Simulation summary

Calculations on BaSrLi2Bi2Te6 (Pm) with DFT-HSE06 yield an excess enthalpy over a mechanical mixture of P21/m BaLiBiTe3 and P21/m SrLiBiTe3 of 2.560 meV atom⁻¹.